crystal & space group & theory & Debye temperature (elastic) [K] \\
\hline
Ca$_{3}$Y$_{3}$P$_{3}$Te$_{2}$S & Cm & HSE & 354.6 \\